Simulation summary

formula & space group & functional & result & expt. \\
\hline
orthorhombic YAu$_{3}$ & #59 & vdW-DF-cx & volume 19.3 Å³/atom & - \\
alpha-MnAs & P63/mmc & RPBE & magnetic moment 1.59 μB/atom & saturation moment per atom 1.7 μB (NiAs type, 0 K) \\